Computed values

Within DFT-r2SCAN, layered hexagonal (held flat) Ga0.75Sc0.25N with Lu on 16.7% of the cation sites (stress-free, one quasi-random Ga28Sc12Lu8N48 cell) (remark: not checked against measurements) is found to have a relative energy (wurtzite phase = 0) of 165.0 meV per formula unit.
Within HSE06 on r2SCAN+rVV10 geometries, layered h-Al₀.₆₇Sc₀.₃₃N (constrained flat) with 6.25 cat.% Mg and charge-compensating nitrogen vacancies (2.08% of N sites) (relaxed lattice parameters and positions (zero stress), one Al₂₉Sc₁₆Mg₃N₄₇ SQS, no configurational averaging) (remark: not checked against measurements) is found to have a relative energy (wurtzite phase = 0) of 61.3 meV per formula unit.
zinc blende AlN with In on 8.33% of the cation sites (stress-free, one quasi-random Al44In4N48 cell) was studied in DFT-PBEsol (remark: not checked against measurements), where its relative energy (wurtzite phase = 0) equals 36.2 meV per formula unit.
Within DFT-PBEsol, La-doped rocksalt AlN with 4.17% of the cation sites substituted (relaxed lattice parameters and positions (zero stress), one Al₄₆La₂N₄₈ SQS, no configurational averaging) (remark: the same calculation in r2SCAN+rVV10 missed its lab check) is found to have a relative energy (wurtzite phase = 0) of 318.5 meV per formula unit.
Within DFT (LDA), zinc blende Al0.75Sc0.25N with O on 12.5% of the anion sites and compensating vacancies on 4.17% of the cation sites (stress-free, one quasi-random Al34Sc12N42O6 cell) (remark: not checked against measurements) is found to have a relative energy (wurtzite phase = 0) of 109.4 meV per formula unit.
Within r2SCAN+rVV10, layered hexagonal (held flat) GaN with Zn on 4.17% of the cation sites and Ti on 4.17% of the cation sites (stress-free, one quasi-random Ga44Zn2Ti2N48 cell) (remark: not checked against measurements) is found to have a relative energy (wurtzite phase = 0) of 436.0 meV per formula unit.
Within DFT-r2SCAN, layered hexagonal Al₀.₇₅Sc₀.₂₅N (layers constrained to be planar) co-doped with 2.08% Mg on the cation sublattice and 2.08% O on the anion sublattice (relaxed lattice parameters and positions (zero stress), one Al₃₅Sc₁₂MgN₄₇O SQS, no configurational averaging) (remark: not checked against measurements) is found to have a relative energy (wurtzite phase = 0) of 122.5 meV per formula unit.
In-doped zinc-blende Al₀.₈₃Sc₀.₁₇N (4.17% of cations replaced) (relaxed lattice parameters and positions (zero stress), one Al₃₈Sc₈In₂N₄₈ SQS, no configurational averaging) was studied in r2SCAN+rVV10 (remark: not checked against measurements), where its relative energy (wurtzite phase = 0) equals 69.3 meV per formula unit.